DFT (PBEsol) predicts that VW3CN3 in Cm, no. 8 has a ⟨d_NN⟩ (V site, 4-fold coordination) of 1.983 Å.

DFT (PBE) gives VSiC2 in Pm, no. 6 a ⟨d_NN⟩ (V site, 4-fold coordination) of 1.965 Å.